Within HSE06, the point defect Cu_{Mg} in intermetallic Mg₂Hf₂Ti [I4/mmm, No. 139] (1 in 10) is found to have a density of states within about 0.4 eV of the Fermi level of 0.618 states/eV per atom. The point defect V_{Si}⁰ in Pd₈Si₂S [P1̄, No. 2] (33-atom cell) was studied in HSE06, where its density of states within about 0.4 eV of the Fermi level equals 0.330 states/eV per atom. Within TM, Mo substituting for Fe in L12 Ni3Fe [Pm-3m] (25% Mo) is found to have a density of states within about 0.4 eV of the Fermi level of 0.909 states/eV per atom, a spin polarisation near the Fermi level of -45.58 %, a net spin moment of the cell of 14.57 μB and a largest spin moment on one atom of 3.046 μB. The point defect Oᵢ⁰ in hafnium rhodium carbide Hf₂Rh₆C [Fm3̄m, No. 225] (36-atom cell) was studied in PBEsol, where its density of states within about 0.4 eV of the Fermi level equals 0.565 states/eV per atom. YCu3Ga2 [Cmmm] was studied in r2SCAN, where its density of states within about 0.4 eV of the Fermi level equals 0.350 states/eV per atom. Within r2SCAN, rock-salt ScSe [Fm-3m] is found to have a density of states within about 0.4 eV of the Fermi level of 0.633 states/eV per atom. The point defect V_{Ta}⁰ (site 1 of 2) in hafnium tantalum niobium carbide HfTa₂Nb₃C₆ [P3m1, No. 156] (48-atom cell) was studied in PBEsol, where its density of states within about 0.4 eV of the Fermi level equals 0.307 states/eV per atom. The point defect Hf_{Ir}⁰ in intermetallic HfIrAl₅ [P4/mmm, No. 123] (56-atom cell) was studied in PBEsol, where its density of states within about 0.4 eV of the Fermi level equals 0.383 states/eV per atom. Within HISS, the point defect P_{Te} in scandium copper telluride Sc₄CuTe [P2₁/m, No. 11] (12.5% P) is found to have a density of states within about 0.4 eV of the Fermi level of 0.605 states/eV per atom. Within LDA, Sn₂Si₅C₆Ge [P1, No. 1] is found to have a density of states within about 0.4 eV of the Fermi level of 0.090 states/eV per atom. The point defect V_{Si}⁰ (site 5 of 15) in ordered Sn₀.₀₆₂₅Si₀.₉₃₇₅ [P3m1, No. 156] (64-atom cell) was studied in PBEsol, where its density of states within about 0.4 eV of the Fermi level equals 0.107 states/eV per atom. The point defect Sn_{Ti} (site 1 of 3) in titanium gallium nitride Ti₁₀Ga₆N [P3̄1m, No. 162] (1 in 20) was studied in HSE06, where its density of states within about 0.4 eV of the Fermi level equals 0.594 states/eV per atom. Within OFR2, intermetallic Ni₇Sn [Fm3̄m, No. 225] is found to have a density of states within about 0.4 eV of the Fermi level of 1.219 states/eV per atom, a spin polarisation near the Fermi level of -48.95 % and a largest spin moment on one atom of 0.685 μB. The point defect V_{S}⁰ (3-fold site) in platinum palladium sulfide Pt₄PdS₈ [R3̄m, No. 166] (26-atom cell) was studied in LDA, where its density of states within about 0.4 eV of the Fermi level equals 0.343 states/eV per atom. Within WC, Cr7Ge [Im-3m] (far pair) (remark: doubtful) is found to have a density of states within about 0.4 eV of the Fermi level of 0.806 states/eV per atom, a spin polarisation near the Fermi level of -21.59 %, a net spin moment of the cell of 4.41 μB and a largest spin moment on one atom of 1.072 μB. Within WC, Pb substituting for Mg in BaMgAg [Pnma] (1 in 8) is found to have a density of states within about 0.4 eV of the Fermi level of 0.618 states/eV per atom.